{"formula": "Ag3AsCl2F6", "sg": "#12", "xc": "DFT (r2SCAN)", "ΔE_hull [meV/atom]": 1, "cohesive energy per atom [eV per atom]": 3.21, "calculated density [g/cm³]": 4.68}
{"formula": "BiCeS4Tl2", "sg": "#10", "xc": "r²SCAN+rVV10", "net magnetic moment μ [Bohr magnetons per atom]": 0.00}